First-principles data

Formula  Symmetry  System  Functional  Result
Pd$_{3}$NiS$_{4}$  P4$_{2}$/m, #84  hole transport  HSE06+SOC  Seebeck coefficient (1e+18 cm⁻³ doping, 900 K) 535 μV/K; Seebeck coefficient (1e+19 cm⁻³ doping, 900 K) 538 μV/K; Seebeck coefficient (1e+20 cm⁻³ doping, 900 K) 346 μV/K; Seebeck coefficient (1e+21 cm⁻³ doping, 900 K) 176 μV/K
CaC2-III  C2/m  holes  HSE06+SOC  Seebeck coefficient (1e+18 cm⁻³ doping, 900 K) 872 μV/K; Seebeck coefficient (1e+19 cm⁻³ doping, 900 K) 673 μV/K; Seebeck coefficient (1e+20 cm⁻³ doping, 900 K) 475 μV/K; Seebeck coefficient (1e+21 cm⁻³ doping, 900 K) 277 μV/K
Sb2TeSe2  R-3m  electrons  HSE06+SOC  Seebeck coefficient (1e+18 cm⁻³ doping, 900 K) -134 μV/K
HgCu$_{2}$GeSe$_{2}$S$_{2}$  Fmm2, #42  hole transport  HSE06+SOC  Seebeck coefficient (1e+18 cm⁻³ doping, 900 K) 461 μV/K; Seebeck coefficient (1e+19 cm⁻³ doping, 900 K) 523 μV/K; Seebeck coefficient (1e+20 cm⁻³ doping, 900 K) 332 μV/K; Seebeck coefficient (1e+21 cm⁻³ doping, 900 K) 160 μV/K